Simulation summary

a-InGaZnO4 (cooling rate 270 K/ps), In atom (bonded to 6 O; 3.88 Å from the defect) at an O vacancy holding one H (charge +1; as H on metal; the missing O was bonded to 2 In and 2 Ga; nearest metals Ga at 1.8 Å, In at 2.1 Å, Ga at 2.3 Å, In at 2.5 Å and In at 3.6 Å)
functional: DFT (r2SCAN)
remark: not checked against measurements; a learned potential made the glass; without the cell's charged background, about 0.2 eV higher per unit of positive charge; with the core hole its sign may differ
initial-state In 1s binding-energy shift (relative to its element's mean in the defect-free film): -0.08 eV
initial-state In 1s binding-energy shift (relative to the same atom without the defect): 0.11 eV